Calculated properties

According to r²SCAN+rVV10, amorphous Ge–As–Te (25 at.% Ge, 24 at.% As and 51 at.% Te) (remark: a learned potential made the glass; this method failed its lab check; its conductivities tend to be low) has an Allen-Feldman thermal conductivity at 600 K of 0.135 W/m·K. At the r²SCAN+rVV10 level, amorphous Ge–Te–S (32 at.% Ge, 30 at.% Te and 38 at.% S) (remark: a learned potential made the glass; this method failed its lab check; its conductivities tend to be low) shows an Allen-Feldman thermal conductivity at 100 K of 0.130 W/m·K, an Allen-Feldman thermal conductivity at 150 K of 0.140 W/m·K, an Allen-Feldman thermal conductivity at 200 K of 0.145 W/m·K, an Allen-Feldman thermal conductivity at 250 K of 0.148 W/m·K, an Allen-Feldman thermal conductivity at 400 K of 0.151 W/m·K and an Allen-Feldman thermal conductivity at 500 K of 0.152 W/m·K. According to r²SCAN+rVV10, amorphous Al64Na26Si10 oxide (remark: a learned potential made the glass; this method failed its lab check; its conductivities tend to be low) has an Allen-Feldman thermal conductivity at 100 K of 0.501 W/m·K, an Allen-Feldman thermal conductivity at 150 K of 0.732 W/m·K, an Allen-Feldman thermal conductivity at 200 K of 0.894 W/m·K, an Allen-Feldman thermal conductivity at 250 K of 1.01 W/m·K, an Allen-Feldman thermal conductivity at 400 K of 1.20 W/m·K and an Allen-Feldman thermal conductivity at 500 K of 1.26 W/m·K. At the r²SCAN+rVV10 level, amorphous Ge8Te78Se14 (remark: a learned potential made the glass; this method failed its lab check; its conductivities tend to be low) shows an Allen-Feldman thermal conductivity at 600 K of 0.140 W/m·K. According to r²SCAN+rVV10, amorphous titanium lanthanum niobium oxide (La/(Ti+La+Nb) = 0.32, Nb/(Ti+La+Nb) = 0.2) (remark: a learned potential made the glass; this method failed its lab check; its conductivities tend to be low) has an Allen-Feldman thermal conductivity at 600 K of 0.984 W/m·K. At the r²SCAN+rVV10 level, amorphous Si–Te–Se (21 at.% Si, 27 at.% Te and 52 at.% Se) (remark: a learned potential made the glass; this method failed its lab check; its conductivities tend to be low) shows an Allen-Feldman thermal conductivity at 600 K of 0.134 W/m·K. According to r²SCAN+rVV10, amorphous Ge36Sb32Te32 (remark: a learned potential made the glass; this method failed its lab check; its conductivities tend to be low) has an Allen-Feldman thermal conductivity at 100 K of 0.149 W/m·K, an Allen-Feldman thermal conductivity at 150 K of 0.156 W/m·K, an Allen-Feldman thermal conductivity at 200 K of 0.158 W/m·K, an Allen-Feldman thermal conductivity at 250 K of 0.160 W/m·K, an Allen-Feldman thermal conductivity at 400 K of 0.161 W/m·K and an Allen-Feldman thermal conductivity at 500 K of 0.161 W/m·K. According to r²SCAN+rVV10, amorphous SiMgON (34.5 at.% Si, 8.1 at.% Mg, 17.8 at.% O and 39.6 at.% N) (remark: a learned potential made the glass; this method failed its lab check; its conductivities tend to be low) has an Allen-Feldman thermal conductivity at 600 K of 1.58 W/m·K. According to r²SCAN+rVV10, amorphous tin indium tungsten oxide (In/(Sn+In+W) = 0.41, W/(Sn+In+W) = 0.08) (remark: a learned potential made the glass; this method failed its lab check; its conductivities tend to be low) has an Allen-Feldman thermal conductivity at 100 K of 0.409 W/m·K, an Allen-Feldman thermal conductivity at 150 K of 0.538 W/m·K, an Allen-Feldman thermal conductivity at 200 K of 0.629 W/m·K, an Allen-Feldman thermal conductivity at 250 K of 0.694 W/m·K, an Allen-Feldman thermal conductivity at 400 K of 0.795 W/m·K and an Allen-Feldman thermal conductivity at 500 K of 0.826 W/m·K. At the r²SCAN+rVV10 level, amorphous Ge–As–Se (31 at.% Ge, 28 at.% As and 41 at.% Se) (remark: a learned potential made the glass; this method failed its lab check; its conductivities tend to be low) shows an Allen-Feldman thermal conductivity at 600 K of 0.176 W/m·K. At the r²SCAN+rVV10 level, amorphous Sn-Zn-O (cation ratio Sn:Zn = 69:31) (remark: a learned potential made the glass; this method failed its lab check; its conductivities tend to be low) shows an Allen-Feldman thermal conductivity at 600 K of 0.916 W/m·K. At the r²SCAN+rVV10 level, amorphous Ge–S (33 at.% Ge and 67 at.% S) (remark: a learned potential made the glass; this method failed its lab check; its conductivities tend to be low) shows an Allen-Feldman thermal conductivity at 100 K of 0.172 W/m·K, an Allen-Feldman thermal conductivity at 150 K of 0.196 W/m·K, an Allen-Feldman thermal conductivity at 200 K of 0.209 W/m·K, an Allen-Feldman thermal conductivity at 250 K of 0.217 W/m·K, an Allen-Feldman thermal conductivity at 400 K of 0.228 W/m·K and an Allen-Feldman thermal conductivity at 500 K of 0.231 W/m·K. According to r²SCAN+rVV10, amorphous aluminum phosphorus silicon oxide (P/(Al+P+Si) = 0.3, Si/(Al+P+Si) = 0.07) (remark: a learned potential made the glass; this method failed its lab check; its conductivities tend to be low) has an Allen-Feldman thermal conductivity at 600 K of 1.25 W/m·K. At the r²SCAN+rVV10 level, amorphous As–Se–S (10 at.% As, 76 at.% Se and 14 at.% S) (remark: a learned potential made the glass; this method failed its lab check; its conductivities tend to be low) shows an Allen-Feldman thermal conductivity at 600 K of 0.129 W/m·K. At the r²SCAN+rVV10 level, amorphous silicon gallium oxide (Ga/(Si+Ga) = 0.39) (remark: a learned potential made the glass; the cells have voids; this method failed its lab check; its conductivities tend to be low) shows an Allen-Feldman thermal conductivity at 600 K of 0.763 W/m·K. According to r²SCAN+rVV10, amorphous hafnium aluminum titanium yttrium oxide (Al/(Hf+Al+Ti+Y) = 0.3, Ti/(Hf+Al+Ti+Y) = 0.21, Y/(Hf+Al+Ti+Y) = 0.18) (remark: a learned potential made the glass; this method failed its lab check; its conductivities tend to be low) has an Allen-Feldman thermal conductivity at 100 K of 0.403 W/m·K, an Allen-Feldman thermal conductivity at 150 K of 0.593 W/m·K, an Allen-Feldman thermal conductivity at 200 K of 0.739 W/m·K, an Allen-Feldman thermal conductivity at 250 K of 0.848 W/m·K, an Allen-Feldman thermal conductivity at 400 K of 1.03 W/m·K and an Allen-Feldman thermal conductivity at 500 K of 1.08 W/m·K. At the r²SCAN+rVV10 level, amorphous In–Ge–Te (12 at.% In, 17 at.% Ge and 71 at.% Te) (remark: a learned potential made the glass; this method failed its lab check; its conductivities tend to be low) shows an Allen-Feldman thermal conductivity at 100 K of 0.125 W/m·K, an Allen-Feldman thermal conductivity at 150 K of 0.129 W/m·K, an Allen-Feldman thermal conductivity at 200 K of 0.131 W/m·K, an Allen-Feldman thermal conductivity at 250 K of 0.132 W/m·K, an Allen-Feldman thermal conductivity at 400 K of 0.133 W/m·K and an Allen-Feldman thermal conductivity at 500 K of 0.133 W/m·K. According to r²SCAN+rVV10, amorphous Si0.103C0.808N0.09:H (22 at.% H, mass density 1.987 g cm⁻³) (remark: a learned potential made the glass; this method failed its lab check; its conductivities tend to be low) has an Allen-Feldman thermal conductivity at 600 K of 1.37 W/m·K. According to r²SCAN+rVV10, amorphous Ge–Sb–Se (7 at.% Ge, 10 at.% Sb and 83 at.% Se) (remark: a learned potential made the glass; this method failed its lab check; its conductivities tend to be low) has an Allen-Feldman thermal conductivity at 100 K of 0.127 W/m·K, an Allen-Feldman thermal conductivity at 150 K of 0.133 W/m·K, an Allen-Feldman thermal conductivity at 200 K of 0.135 W/m·K, an Allen-Feldman thermal conductivity at 250 K of 0.136 W/m·K, an Allen-Feldman thermal conductivity at 400 K of 0.137 W/m·K and an Allen-Feldman thermal conductivity at 500 K of 0.138 W/m·K. According to r²SCAN+rVV10, amorphous BaO-Bi2O3-SiO2 (42.3 mol% Bi2O3 and 10.6 mol% BaO, balance SiO2) (remark: a learned potential made the glass; this method failed its lab check; its conductivities tend to be low) has an Allen-Feldman thermal conductivity at 100 K of 0.267 W/m·K, an Allen-Feldman thermal conductivity at 150 K of 0.339 W/m·K, an Allen-Feldman thermal conductivity at 200 K of 0.388 W/m·K, an Allen-Feldman thermal conductivity at 250 K of 0.422 W/m·K, an Allen-Feldman thermal conductivity at 400 K of 0.479 W/m·K and an Allen-Feldman thermal conductivity at 500 K of 0.498 W/m·K. At the r²SCAN+rVV10 level, amorphous As–S (21 at.% As and 79 at.% S) (remark: a learned potential made the glass; this method failed its lab check; its conductivities tend to be low) shows an Allen-Feldman thermal conductivity at 100 K of 0.140 W/m·K, an Allen-Feldman thermal conductivity at 150 K of 0.150 W/m·K, an Allen-Feldman thermal conductivity at 200 K of 0.155 W/m·K, an Allen-Feldman thermal conductivity at 250 K of 0.158 W/m·K, an Allen-Feldman thermal conductivity at 400 K of 0.161 W/m·K and an Allen-Feldman thermal conductivity at 500 K of 0.162 W/m·K. According to r²SCAN+rVV10, amorphous Al78Y22 oxide (remark: a learned potential made the glass; this method failed its lab check; its conductivities tend to be low) has an Allen-Feldman thermal conductivity at 100 K of 0.482 W/m·K, an Allen-Feldman thermal conductivity at 150 K of 0.731 W/m·K, an Allen-Feldman thermal conductivity at 200 K of 0.919 W/m·K, an Allen-Feldman thermal conductivity at 250 K of 1.06 W/m·K, an Allen-Feldman thermal conductivity at 400 K of 1.29 W/m·K and an Allen-Feldman thermal conductivity at 500 K of 1.37 W/m·K. According to r²SCAN+rVV10, amorphous silicon aluminum phosphorus oxide (Al/(Si+Al+P) = 0.3, P/(Si+Al+P) = 0.3) (remark: a learned potential made the glass; this method failed its lab check; its conductivities tend to be low) has an Allen-Feldman thermal conductivity at 100 K of 0.455 W/m·K, an Allen-Feldman thermal conductivity at 150 K of 0.624 W/m·K, an Allen-Feldman thermal conductivity at 200 K of 0.742 W/m·K, an Allen-Feldman thermal conductivity at 250 K of 0.827 W/m·K, an Allen-Feldman thermal conductivity at 400 K of 0.982 W/m·K and an Allen-Feldman thermal conductivity at 500 K of 1.04 W/m·K. According to r²SCAN+rVV10, amorphous hafnium titanium tantalum oxide (Ti/(Hf+Ti+Ta) = 0.25, Ta/(Hf+Ti+Ta) = 0.08) (remark: a learned potential made the glass; this method failed its lab check; its conductivities tend to be low) has an Allen-Feldman thermal conductivity at 100 K of 0.404 W/m·K, an Allen-Feldman thermal conductivity at 150 K of 0.568 W/m·K, an Allen-Feldman thermal conductivity at 200 K of 0.695 W/m·K, an Allen-Feldman thermal conductivity at 250 K of 0.790 W/m·K, an Allen-Feldman thermal conductivity at 400 K of 0.947 W/m·K and an Allen-Feldman thermal conductivity at 500 K of 0.997 W/m·K. At the r²SCAN+rVV10 level, amorphous Ge–Te–Se (17 at.% Ge, 45 at.% Te and 38 at.% Se) (remark: a learned potential made the glass; this method failed its lab check; its conductivities tend to be low) shows an Allen-Feldman thermal conductivity at 100 K of 0.115 W/m·K, an Allen-Feldman thermal conductivity at 150 K of 0.119 W/m·K, an Allen-Feldman thermal conductivity at 200 K of 0.121 W/m·K, an Allen-Feldman thermal conductivity at 250 K of 0.122 W/m·K, an Allen-Feldman thermal conductivity at 400 K of 0.123 W/m·K and an Allen-Feldman thermal conductivity at 500 K of 0.123 W/m·K. According to r²SCAN+rVV10, amorphous indium silicon tin magnesium oxide (Si/(In+Si+Sn+Mg) = 0.24, Sn/(In+Si+Sn+Mg) = 0.23, Mg/(In+Si+Sn+Mg) = 0.12) (remark: a learned potential made the glass; this method failed its lab check; its conductivities tend to be low) has an Allen-Feldman thermal conductivity at 600 K of 0.777 W/m·K. At the r²SCAN+rVV10 level, amorphous (Hf0.93Zr0.07)O2 (remark: a learned potential made the glass; this method failed its lab check; its conductivities tend to be low) shows an Allen-Feldman thermal conductivity at 100 K of 0.421 W/m·K, an Allen-Feldman thermal conductivity at 150 K of 0.586 W/m·K, an Allen-Feldman thermal conductivity at 200 K of 0.713 W/m·K, an Allen-Feldman thermal conductivity at 250 K of 0.807 W/m·K, an Allen-Feldman thermal conductivity at 400 K of 0.960 W/m·K and an Allen-Feldman thermal conductivity at 500 K of 1.01 W/m·K. At the r²SCAN+rVV10 level, amorphous Ga50In43Zn7 oxide (remark: a learned potential made the glass; this method failed its lab check; its conductivities tend to be low) shows an Allen-Feldman thermal conductivity at 100 K of 0.448 W/m·K, an Allen-Feldman thermal conductivity at 150 K of 0.584 W/m·K, an Allen-Feldman thermal conductivity at 200 K of 0.677 W/m·K, an Allen-Feldman thermal conductivity at 250 K of 0.741 W/m·K, an Allen-Feldman thermal conductivity at 400 K of 0.840 W/m·K and an Allen-Feldman thermal conductivity at 500 K of 0.870 W/m·K. According to r²SCAN+rVV10, amorphous Si0.467N0.533:H (25 at.% H, mass density 2.062 g cm⁻³) (remark: a learned potential made the glass; this method failed its lab check; its conductivities tend to be low) has an Allen-Feldman thermal conductivity at 100 K of 0.294 W/m·K, an Allen-Feldman thermal conductivity at 150 K of 0.444 W/m·K, an Allen-Feldman thermal conductivity at 200 K of 0.559 W/m·K, an Allen-Feldman thermal conductivity at 250 K of 0.647 W/m·K, an Allen-Feldman thermal conductivity at 400 K of 0.810 W/m·K and an Allen-Feldman thermal conductivity at 500 K of 0.869 W/m·K. According to r²SCAN+rVV10, amorphous Si0.57C0.291N0.139:H (21 at.% H, mass density 2.408 g cm⁻³) (remark: a learned potential made the glass; this method failed its lab check; its conductivities tend to be low) has an Allen-Feldman thermal conductivity at 100 K of 0.380 W/m·K, an Allen-Feldman thermal conductivity at 150 K of 0.579 W/m·K, an Allen-Feldman thermal conductivity at 200 K of 0.721 W/m·K, an Allen-Feldman thermal conductivity at 250 K of 0.823 W/m·K, an Allen-Feldman thermal conductivity at 400 K of 0.994 W/m·K and an Allen-Feldman thermal conductivity at 500 K of 1.05 W/m·K. According to r²SCAN+rVV10, amorphous Sn-In-O (cation ratio Sn:In = 73:27) (remark: a learned potential made the glass; this method failed its lab check; its conductivities tend to be low) has an Allen-Feldman thermal conductivity at 100 K of 0.449 W/m·K, an Allen-Feldman thermal conductivity at 150 K of 0.599 W/m·K, an Allen-Feldman thermal conductivity at 200 K of 0.704 W/m·K, an Allen-Feldman thermal conductivity at 250 K of 0.778 W/m·K, an Allen-Feldman thermal conductivity at 400 K of 0.895 W/m·K and an Allen-Feldman thermal conductivity at 500 K of 0.930 W/m·K. According to r²SCAN+rVV10, amorphous Sn-Ga-In-O (cation ratio Sn:Ga:In = 52:28:20) (remark: a learned potential made the glass; this method failed its lab check; its conductivities tend to be low) has an Allen-Feldman thermal conductivity at 100 K of 0.453 W/m·K, an Allen-Feldman thermal conductivity at 150 K of 0.606 W/m·K, an Allen-Feldman thermal conductivity at 200 K of 0.713 W/m·K, an Allen-Feldman thermal conductivity at 250 K of 0.788 W/m·K, an Allen-Feldman thermal conductivity at 400 K of 0.906 W/m·K and an Allen-Feldman thermal conductivity at 500 K of 0.942 W/m·K.